Computed values

We ran DD-PBE0 on HSE06 geometries on C on Al's site next to interstitial H in α-Al2O3 [R-3c] (charge -1, spin 1/2, about C1 symmetry, nucleus: Al with 6 O at 1.77 to 2.04 Å, 2.79 Å from the atom with the most spin) (remark: this charge is never the stable one) and found that its quadrupole coupling eQVzz/h of ²⁷Al is -5.82 MHz and its net spin on the atom (in its Voronoi cell) is 0.009 electrons. We ran r²SCAN on HSE06 geometries on a vacancy–vacancy defect pair (V_N–V_Al) in aluminum nitride (AlN) (charge +1, spin 1/2, about C1 symmetry, nucleus: Al with 4 N at 1.88 to 1.90 Å, 4.62 Å from the atom with the most spin) and found that its quadrupole coupling eQVzz/h of ²⁷Al is 1.80 MHz and its net spin on the atom (in its Voronoi cell) is 0.004 electrons.